First-principles data

* isolated Sn impurity in HfO₂ at Δμ(O) = −3 eV: our DFT code (r2SCAN, Freysoldt) thermal trap depth of the first electron 0.402 eV, first-electron optical trap depth 1.54 eV, U value of the defect -0.255 eV, E_b 0.000 eV
* fourfold vacancy in Y2O3 at Δμ(O) = −3 eV: VASP (HSE06 single points, Freysoldt) thermal trap depth of the first electron 2.71 eV, structural relaxation energy associated with the first electron 0.970 eV, first-electron optical trap depth 3.68 eV, E_b 0.000 eV